{"formula": "AlMnAg2S4", "sg": "I-4, No. 82", "xc": "r²SCAN", "remark": "doubtful: the average over energy may be far from the value at the Fermi level itself, and can even change the other way", "DOS near E_F (about ±0.4 eV) [states/eV per atom]": 0.331}
{"formula": "Ga3ZnZr2", "sg": "R-3m, No. 166", "case": "O_i[0] center, calculated in a cell of 24 atoms", "xc": "LDA", "DOS near E_F (about ±0.4 eV) [states/eV per atom]": 0.436}
{"formula": "Bi3Ca5", "sg": "P63/mcm, No. 193", "case": "Cd_Bi center, 1 out of 12", "xc": "r2SCAN+SOC", "DOS near E_F (about ±0.4 eV) [states/eV per atom]": 0.321}
{"formula": "Ag5ZnSb", "sg": "P4/mmm", "case": "In substituting for Zn, 25% In", "xc": "LDA", "remark": "doubtful", "DOS near E_F (about ±0.4 eV) [states/eV per atom]": 0.327}
{"formula": "TiAl7", "sg": "Fm-3m", "case": "neutral Ti-on-Al antisite (next to 10 Al and 2 Ti), 32-atom cell", "xc": "r²SCAN", "DOS near E_F (about ±0.4 eV) [states/eV per atom]": 0.538}
{"formula": "Nb2TaN3", "sg": "P21/m, No. 11", "case": "H_N center (next to 2 Nb and 4 Ta), 1 out of 12", "xc": "r²SCAN", "DOS near E_F (about ±0.4 eV) [states/eV per atom]": 0.311}
{"formula": "Cu3AuBa2As4", "sg": "C222, No. 21", "case": "P_As center (site 1 of 3), 1 out of 12", "xc": "GGA-PBEsol", "DOS near E_F (about ±0.4 eV) [states/eV per atom]": 0.358}
{"formula": "ordered Ti3Te0.5Se0.5", "sg": "Pm-3, No. 200", "xc": "LDA", "DOS near E_F (about ±0.4 eV) [states/eV per atom]": 1.370}
{"formula": "BiIrY", "sg": "P31m, No. 157", "case": "Y_i[0] center, calculated in a cell of 27 atoms", "xc": "r²SCAN", "DOS near E_F (about ±0.4 eV) [states/eV per atom]": 0.406}
{"formula": "layered perovskite RuSr2O4", "sg": "I4/mmm, No. 139", "case": "Sb_Ru center, 1 out of 5", "xc": "r²SCAN", "DOS near E_F (about ±0.4 eV) [states/eV per atom]": 0.363}
{"formula": "BaSi2", "sg": "P6/mmm, No. 191", "xc": "LDA", "DOS near E_F (about ±0.4 eV) [states/eV per atom]": 0.548}
{"formula": "Sn2VTa5", "sg": "P-4m2, No. 115", "case": "Hf_V center, 1 out of 4", "xc": "LDA", "DOS near E_F (about ±0.4 eV) [states/eV per atom]": 1.083}